Computed values

According to r2SCAN, CoMn (Pm-3m) has a volume of 11.5 Å³ per atom.
At the LDA level, the (10-10) face of InCu2Ba (P63/mmc, no. 194) (3.9 Å thick) (remark: doubtful) shows a density of states within about 0.2 eV of the Fermi level of 0.697 states/eV per atom.
At the r2SCAN level, NiY6Ge2 (P-62m, no. 189) shows a calculated band gap of 0.00 eV.
According to HISS, ReUO6 (P4/mmm, no. 123) (remark: doubtful: it includes the strain energy of another functional's geometry) has an energy of mixing from UO3 and ReO3 in the Pm-3m structure of 178.1 meV/atom.
According to MACE-MPA-0 (machine-learned potential), Al3CuLa (Fmm2, no. 42) has a volume of 19.8 Å³ per atom.
According to PBEsol, Ti-site vanadium in Cu5Ti (F-43m, no. 216) (substituted fraction x = 1/4) has a spin polarisation near the Fermi level of 8.53 % and a largest spin moment on one atom of 1.770 μB.
According to HSE06, Ti-site Te in ramsdellite-type TiO2 (substituted fraction x = 1/16) has a lattice constant a of 9.468 Å, a lattice constant b of 2.991 Å, a lattice constant c of 4.946 Å, a mean distance from the doped site to its 6 nearest neighbours of 2.136 Å and a change in volume per atom of 2.788 %.
According to LDA, the (11-20) surface of Ba2Ag2AsSb (P-6m2) (9.4 Å film) has an electron affinity of 3.33 eV.
At the r2SCAN level, the (110) face of RhTiAs (F-43m, no. 216) (8.2 Å thick) shows a surface energy of 1.84 J/m².
According to PET-MAD-S 1.6 (machine-learned potential), Pd2Pt2Ca2P3 (I-4m2, no. 119) has an elastic constant C44 of 29.15 GPa, a Poisson's ratio (Hill average) of 0.348, a longitudinal speed of sound in a polycrystal of 4.593 km/s, a transverse speed of sound in a polycrystal of 2.219 km/s and an elastic Debye temperature of 284.0 K.
According to PBEsol, Si-site Ga (next to 6 Pt and 3 Zr) in Pt4Zr3Si4 (C2/m, no. 12) (substituted fraction x = 1/12) (remark: doubtful: it relaxed to a cell whose proportions differ from the given one's by over 8%) has a density of states within about 0.4 eV of the Fermi level of 0.352 states/eV per atom.
According to r2SCAN, a (101) film of MoCr8 (about 8 Å thick ({310} on the underlying cubic axes), with V for the outermost Cr) has a density of states within about 0.2 eV of the Fermi level of 0.810 states/eV per atom.
At the PBEsol+DMFT level, CoCuLuP2 (F222, no. 22) shows a largest lasting moment of a d shell in the paramagnet of 0.106 μB, a largest instantaneous moment of a d shell of 1.327 μB and a mass enhancement of the quasiparticles of 1.184.
At the r²SCAN-L level, Y3PSb2 (Fmmm, no. 69) shows a density of states within about 0.4 eV of the Fermi level of 0.113 states/eV per atom.
According to HSE03, P-site S in V2BaP2 (I4/mmm, no. 139) (substituted fraction x = 1/10) has a density of states within about 0.4 eV of the Fermi level of 0.512 states/eV per atom.
According to M06-SX, ordered ZnSn0.75Si0.25P2 (C2, no. 5) (remark: doubtful: it includes the strain energy of another functional's geometry) has an energy of mixing from ZnSnP2 and ZnSiP2 in the I-42d structure of 12.32 meV/atom.